Calculated properties

According to r2SCAN+rVV10 on rescaled rev-vdW-DF2 geometries, indiffusion of atomic boron at the aluminum/nickel-terminated NiAl(110) surface (1.4 B/nm², most stable site at depth ≤ 2.15 Å → most stable site at 2.15–4.3 Å depth) (remark: not checked against measurements) has an overall classical barrier height (ZPE excluded) of 1.11 eV. At the r2SCAN+rVV10 level, the etch step *Nb + *F → NbF(g) (the Nb is an adatom, and takes F from the terrace) on Nb(110) with 0.8×10¹⁴ F/cm² on its terrace (1.23 nm^2 surface supercell) (remark: not checked against measurements; a higher saddle may lie on the way; the open-shell product is less sure) shows an Ea,overall (largest rise from any state to a later one, incl. desorption) of 5.36 eV.